A (110) film of BeGeN2 (about 7 Å thick (on the ordered crystal's own axes), with Ca for the outermost Be) was studied in DFT-HSE06, where its calculated band gap equals 1.99 eV.
the (101) AlZr4As surface (P4/mcc, no. 124) (thickness t = 8.4 Å) was studied in DFT-PBEsol, where its surface energy equals 1.92 J/m².
Within DFT-PBEsol, a substitutional O impurity at the B site (6-fold site) in FeTaB (P31m, no. 157) (1-in-9 replacement) is found to have a lattice constant a of 5.889 Å, a lattice constant c of 3.215 Å, a mean distance from the doped site to its 6 nearest neighbours of 2.119 Å and a change in volume per atom of 0.537 %.
Ni3Fe7 (C2/m, no. 12) was studied in EAM (force field), where its bulk modulus equals 131 GPa.